Calculated properties

r2SCAN gives intermetallic Ba2Pd3Zn5 [Ibam] a spectral reflectance R(λ) at 450 nm of 56 %, a spectral reflectance R(λ) at 550 nm of 65 %, a spectral reflectance R(λ) at 633 nm of 67 % and a spectral reflectance R(λ) at 650 nm of 67 %.